Computed values

Sc$_4$RuCu (P4/mmm, No. 123) / r²SCAN / absorption cross section per particle volume (C$_{abs}$/V) for a small sphere immersed in water, 400 to 700 nm 21 μm²/μm³ / absorption cross section per particle volume (C$_{abs}$/V) for a small sphere immersed in water, 700 to 1350 nm 5.5 μm²/μm³
rock-salt LuTe (Fm-3m) / r²SCAN+rVV10 / absorption cross section per particle volume (C$_{abs}$/V) for a small sphere immersed in water, 400 to 700 nm 35 μm²/μm³ / absorption cross section per particle volume (C$_{abs}$/V) for a small sphere immersed in water, 700 to 1350 nm 11 μm²/μm³
TbPdGa$_2$ (Cmcm, No. 63) / r²SCAN / absorption cross section per particle volume (C$_{abs}$/V) for a small sphere immersed in water, 400 to 700 nm 17 μm²/μm³ / absorption cross section per particle volume (C$_{abs}$/V) for a small sphere immersed in water, 700 to 1350 nm 5.6 μm²/μm³
RuRhPdPt (P4mm, No. 99) / r²SCAN / absorption cross section per particle volume (C$_{abs}$/V) for a small sphere immersed in water, 400 to 700 nm 7.3 μm²/μm³ / absorption cross section per particle volume (C$_{abs}$/V) for a small sphere immersed in water, 700 to 1350 nm 1.5 μm²/μm³